Simulation summary

PBEsol gives Zn3Hg3S2Te4 (P3m1) (remark: without LO-TO splitting) a top optical phonon of 304 cm⁻¹.
MACE-MPA-0 (machine-learned potential) gives TaZnGaSi (I-4m2) (remark: without LO-TO splitting) a top optical phonon of 322 cm⁻¹.
PBEsol predicts that tungsten vanadium carbide (WV3C4) (P-6m2) (remark: without LO-TO splitting) has a top optical phonon of 661 cm⁻¹.
MACE-MPA-0 (machine-learned potential) predicts that C54 TiSi2 (Fddd) (-2.4% biaxial strain in the (001) plane) (remark: without LO-TO splitting) has a top optical phonon of 412 cm⁻¹.
r2SCAN predicts that Hf2Pd2LiAg intermetallic (Amm2) (remark: without LO-TO splitting) has a top optical phonon of 464 cm⁻¹.
vdW-DF3-opt1 predicts that tantalum monoxide (R-3m) (remark: without LO-TO splitting) has a top optical phonon of 331 cm⁻¹.
HSE06 predicts that ScHf3Zr2 intermetallic (P-62m) (remark: without LO-TO splitting) has a top optical phonon of 227 cm⁻¹.
r2SCAN gives stannite-type CdCu2GeTe4 (uniaxially strained by -0.8% along [001]) (remark: without LO-TO splitting) a top optical phonon of 223 cm⁻¹.
PBEsol gives hafnium(IV) nitride (R-3m) (remark: without LO-TO splitting) a top optical phonon of 718 cm⁻¹.
HISS predicts that Nb3Fe intermetallic (Fm-3m) (in the unit cell of Nb3Ru) (remark: without LO-TO splitting) has a top optical phonon of 238 cm⁻¹.
PBEsol gives copper platinum fluoride (CuPtF6) (R-3) (remark: without LO-TO splitting) a top optical phonon of 557 cm⁻¹.
PBEsol predicts that Li4OBr2 (I4/mmm) (remark: without LO-TO splitting) has a top optical phonon of 525 cm⁻¹.